DFT results

RPBE//r²SCAN+rVV10 gives the reaction Si-H* + GaEt3 → Si-GaEt2* + C2H6 (ligand exchange on a hydrogen-ended surface) on hydrogen-passivated Si(100)-2×1 surface with one H bonded to each dimer Si atom (1.18 nm² cell) (remark: not checked against measurements) an activation barrier (from the adsorbed state) of 1.14 eV, a transition-state energy (relative to the separated reactants) of 1.63 eV, a reverse barrier (from the adsorbed products) of 1.78 eV and an overall barrier (largest rise from any state to a later one, desorption included) of 1.63 eV.
RPBE//r²SCAN+rVV10 predicts that the reaction O-H* + O-WCl4* → (O)2WCl3* + HCl (later ligand exchange; following O-H* + WCl5 → O-WCl4* + HCl; the grafted W is bonded to one O and one OH of the surface) on amorphous SiO2 with 4.1 OH per nm² (1.45 nm² cell) (remark: r2SCAN+rVV10 missed its lab check on barriers; a higher saddle may lie on the way; a lower path may exist; one patch of a glass that a learned potential made) has an activation barrier of 0.58 eV, a reverse barrier (from the adsorbed products) of 0.10 eV and an overall barrier (largest rise from any state to a later one, desorption included) of 0.58 eV.